[DFT (r2SCAN)] amorphous-phase InGaZnO4, O atom (bonded to 1 In, 2 Ga and 1 Zn; 3.85 Å from the defect) at an O vacancy holding one H (charge +1; as H on metal; the missing O was bonded to 1 In, 1 Ga and 2 Zn; nearest metals Zn at 2.1 Å, Ga at 2.1 Å, In at 2.1 Å, Zn at 2.3 Å and Zn at 3.3 Å) (remark: such values missed their lab check; a learned potential made the glass): quadrupole coupling C_Q of ¹⁷O = -1.77 MHz, field-gradient asymmetry η = 0.21
[LAK on r²SCAN geometries] amorphous InGaZnO_x (In/Ga/Zn molar ratio 3/1/2), O atom (bonded to 3 In; to 3 In and 1 Ga without the defect; 3.09 Å from the defect) at an O vacancy holding one H (charge +1; as H on metal; the missing O was bonded to 2 In, 1 Ga and 1 Zn; nearest metals In at 2.0 Å, In at 2.2 Å, Ga at 2.3 Å, Zn at 2.9 Å and Ga at 3.3 Å) (remark: such values missed their lab check; a learned potential made the glass): quadrupole coupling C_Q of ¹⁷O = 3.63 MHz
[DFT (r2SCAN)] amorphous InGaZnO_x (In/Ga/Zn molar ratio 1/3/2), O atom (bonded to 1 Ga and 2 Zn at 1.81 to 2.02 Å), quenched structure 3, no defects (remark: such values missed their lab check; a learned potential made the glass): quadrupole coupling C_Q of ¹⁷O = 3.42 MHz, field-gradient asymmetry η = 0.88
[r²SCAN with semicore states] amorphous InGaZnO_x (In/Ga/Zn molar ratio 3/1/1), O atom (bonded to 3 In and 1 Ga at 1.88 to 2.47 Å), quenched structure 1, no defects (remark: such values missed their lab check; a learned potential made the glass): quadrupole coupling C_Q of ¹⁷O = 3.11 MHz
[LAK on r²SCAN geometries] a-In-Zn-O (cation ratio In:Zn = 1:1), O atom (bonded to 3 In at 2.09 to 2.12 Å), quenched structure 2, no defects (remark: such values missed their lab check; a learned potential made the glass): quadrupole coupling C_Q of ¹⁷O = 3.96 MHz
[HSE06 on r²SCAN geometries] a-In-Ga-O (cation ratio In:Ga = 1:2), O atom (bonded to 1 In and 2 Ga; 3.27 Å from the defect) at an O vacancy (charge 0; the missing O was bonded to 4 In; nearest metals In at 1.9 Å, In at 2.1 Å, In at 2.2 Å, Ga at 3.3 Å and In at 3.6 Å) (remark: such values missed their lab check; a learned potential made the glass): quadrupole coupling C_Q of ¹⁷O = 5.34 MHz
[HSE06 on r²SCAN geometries] a-In-Zn-O (cation ratio In:Zn = 1:3), O atom (bonded to 1 In and 3 Zn; 3.77 Å from the defect) at an O vacancy holding one H (charge -1; as H on metal; the missing O was bonded to 1 In and 3 Zn; nearest metals Zn at 1.5 Å, Zn at 1.8 Å, In at 2.0 Å, Zn at 2.5 Å and Zn at 3.1 Å) (remark: such values missed their lab check; a learned potential made the glass; it may ionize in a larger cell; metals trap two of the electrons, and in HSE06 such forms are almost never as stable as charge +1): quadrupole coupling C_Q of ¹⁷O = 5.64 MHz
[DFT (r2SCAN)] amorphous InGaZnO_x (In/Ga/Zn molar ratio 2/1/2), O atom (bonded to 3 In and 1 Zn; 2.66 Å from the defect) at an O vacancy (charge 0; the missing O was bonded to 3 In and 1 Ga; nearest metals Ga at 1.6 Å, In at 1.9 Å, In at 2.4 Å, In at 2.4 Å and Ga at 3.5 Å) (remark: such values missed their lab check; a learned potential made the glass): quadrupole coupling C_Q of ¹⁷O = -1.87 MHz, field-gradient asymmetry η = 0.66
[r²SCAN with semicore states] amorphous In-Ga-Zn oxide (In:Ga:Zn = 10:1:1), O atom (bonded to 2 In and 1 Ga at 1.88 to 2.40 Å), defect-free, quenched sample 4 (remark: such values missed their lab check; a learned potential made the glass): quadrupole coupling C_Q of ¹⁷O = 3.64 MHz
[LAK on r²SCAN geometries] amorphous InGaZnO_x (In/Ga/Zn molar ratio 1/1/2), O atom (bonded to 2 In, 1 Ga and 1 Zn; 3.90 Å from the defect) at interstitial H (charge +1; as a hydroxyl; nearest metals Ga at 2.4 Å, Ga at 2.6 Å, In at 2.8 Å, Zn at 3.1 Å and In at 3.3 Å) (remark: such values missed their lab check; a learned potential made the glass): quadrupole coupling C_Q of ¹⁷O = -3.58 MHz
[r²SCAN with semicore states] amorphous InGaZnO_x (In/Ga/Zn molar ratio 3/2/1), O atom (bonded to 3 In at 2.03 to 2.12 Å), quenched structure 1, no defects (remark: such values missed their lab check; a learned potential made the glass; the sign means little, as η is near 1): quadrupole coupling C_Q of ¹⁷O = 4.94 MHz
[HSE06 on r²SCAN geometries] amorphous InGaZnO_x (In/Ga/Zn molar ratio 2/1/3), O atom (bonded to 2 In and 2 Zn; to 2 In and 1 Zn without the defect; 3.13 Å from the defect) at an O vacancy holding one H (charge -1; as H on metal; the missing O was bonded to 2 In and 2 Zn; nearest metals Zn at 1.9 Å, In at 1.9 Å, Zn at 2.3 Å, In at 2.6 Å and Zn at 3.7 Å) (remark: such values missed their lab check; a learned potential made the glass; it may ionize in a larger cell; metals trap two of the electrons, and in HSE06 such forms are almost never as stable as charge +1; the sign means little, as η is near 1): quadrupole coupling C_Q of ¹⁷O = 3.48 MHz